Formula & Symmetry & Method & Remark & Formation energy from the elements [eV atom⁻¹] & measured \\
\hline
Ag$_5$O$_4$PTe & P4/nmm & r2SCAN meta-GGA & - & -0.97 & - \\
Co$_3$IrTaTi & R3m & r²SCAN+rVV10 & - & -0.32 & - \\
MgNZr$_3$ & Pm$\bar{3}$m & GGA-PBEsol & - & -0.83 & - \\
HgMg4S5 & I-4 & optB88-vdW & - & -1.53 & - \\
PbBPO5 & P3221 & r2SCAN meta-GGA & - & -2.33 & - \\
C$_4$Ge$_5$Si & R3m & MS-PBEl & doubtful: it includes the strain energy of another functional's geometry & 0.55 & - \\
CdHgMg$_4$Se$_6$ & P1 & HSE06 hybrid DFT & - & -1.12 & - \\
AuRuZr$_4$ & P4/mmm & r2SCAN meta-GGA & - & -0.47 & - \\
SeSn$_3$Te$_2$ & I4/mmm & mBEEF & - & -0.24 & - \\
Al$_5$As$_4$Ga$_3$N$_4$ & Cm & r²SCAN+D4 & - & -0.31 & - \\
WPt7 & Fm-3m & DFT-LDA & doubtful: it includes the strain energy of another functional's geometry & -0.06 & - \\
CaCuF6 & C2/m & GGA-PBEsol & - & -2.07 & - \\
Ba2Ag2ZnO2Se2 & I4/mmm & DFT-LDA & - & -1.63 & - \\
Fe$_{13}$Sn$_3$ & Pm$\bar{3}$m & GGA-PBEsol & - & 0.03 & - \\
Cu$_3$Mn & Pm$\bar{3}$m & r2SCAN meta-GGA & not the ground state & 0.01 & - \\
C$_6$H$_8$F$_4$Hg$_2$N$_2$ & P$\bar{1}$ & PET-MAD-S 1.6+D3(BJ) (machine-learned potential) & - & -0.50 & - \\
MgHgZn2Te2Se2 & P1 & HSE06 hybrid DFT & - & -0.74 & - \\
MgNb$_5$O$_{12}$ & C2 & SOGGA & doubtful: it includes the strain energy of another functional's geometry & -2.53 & - \\
Bi$_2$OSr$_5$Te & P4/mmm & r²SCAN+rVV10 & - & -1.79 & - \\
CHf$_2$Sb & P6$_3$/mmc & r2SCAN meta-GGA & - & -0.86 & - \\
CaCuLaSSe$_2$ & Cmcm & GAM & - & -1.22 & - \\
As$_4$Te$_3$ & R$\bar{3}$m & r²SCAN+D4 & doubtful: it includes the strain energy of another functional's geometry & 0.05 & - \\
AsBiCuK$_4$Li & Cm & PET-OMAD-S (machine-learned potential) & - & -0.36 & - \\
Br$_6$CdTa$_2$ & C2/m & r²SCAN+rVV10 & doubtful: it includes the strain energy of another functional's geometry & -0.98 & - \\
Mo$_3$TaW$_2$ & I4/mmm & HSE06 hybrid DFT & - & -0.12 & - \\
Hg$_3$Se$_2$Te$_2$Zn & Pmm2 & r2SCAN meta-GGA & - & -0.32 & - \\
Co$_2$Ni$_5$Pt$_4$ & Cm & GGA-PBEsol & - & -0.05 & - \\
zinc silicon diarsenide & Pna2$_1$ & r2SCAN meta-GGA & - & -0.27 & ZnSiAs2 (I-42d): formation enthalpy = -92.9 kJ/mol, or -0.241 eV/atom \\
ReMo$_2$S$_3$Se$_3$ & Cm & GGA-PBEsol & doubtful: it includes the strain energy of another functional's geometry & -0.62 & - \\
Cu6BiSn & P-6m2 & SevenNet-l3i5 (machine-learned potential) & - & 0.09 & - \\
Bi$_2$In$_9$Sn & P4/mmm & PET-MAD-S 1.6 (machine-learned potential) & - & 0.04 & - \\
Cd$_2$Cl$_6$Sr & C2/m & DFT-LDA & - & -1.79 & - \\